DFT results

| Formula | Symmetry | System | Method | Remark | Log10 of the vacancies per host atom needed to trap half of the P (100 °C) | Log10 of the vacancies per host atom needed to trap half of the P (400 °C) | Log10 of the vacancies per host atom needed to trap half of the P (800 °C) |
|---|---|---|---|---|---|---|---|
| WC | P-6m2 | P bound to the W vacancy | PBEsol on rescaled r2SCAN geometries | not checked against measurements; the small cell strains the interstitial, raising its energy | -97.5 | -54.3 | -34.3 |